Within PET-OMat-S (machine-learned potential), tetragonal TaW4Mo4 (space group I4/mmm) is found to have a G_H of 124.3 GPa, a Young's modulus E in the Hill approximation of 322.5 GPa, a C11 of 457.2 GPa, a C12 of 170.8 GPa, a C13 of 169.3 GPa and a C33 of 459.0 GPa. monoclinic Fe8Al2Si (space group C2/m) was studied in PBEsol+DMFT, where its theoretical bandgap energy equals 0.00 eV. Within r2SCAN meta-GGA, a silicon dopant on a tin site (Si_Sn) in tetragonal VPd9Sn2 (space group P4/mmm) (1/4 substitution) is found to have a ΔE_sub of 0.62 eV. Within r2SCAN+SOC, the neutral sulfur vacancy (V_S) (site 7 of 7) in rhombohedral Nb3MoS7Se (space group R3m) (periodic cell with 36 atoms) is found to have a density of states N(E) averaged over approximately E_F ± 0.4 eV of 0.485 states/eV per atom. A mercury dopant on a silver site (Hg_Ag) in tetragonal Mg3La4Ag (space group P4/mmm) (1/4 substitution) was studied in r2SCAN+SOC (remark: doubtful: it includes the strain energy of another functional's geometry), where its ΔE_sub equals -0.78 eV. Within CHGNet 0.3.0 (machine-learned potential), rhombohedral NaLi2MoO3F3 (space group R3) is found to have a K_0 of 39 GPa. Within EV93, an iron dopant on a selenium site (Fe_Se) (site 1 of 2) in β-SeO2 (12.5% Fe doping) is found to have a total magnetization of the cell of 3.999 μ_B and a largest single-site spin moment (m_max) of 3.336 μ_B. A zinc dopant on a nickel site (Zn_Ni) in hexagonal BaNi2Al9 (space group P6/mmm) (1/4 substitution) was studied in GGA-PBEsol, where its density of states N(E) averaged over approximately E_F ± 0.4 eV equals 0.408 states/eV per atom.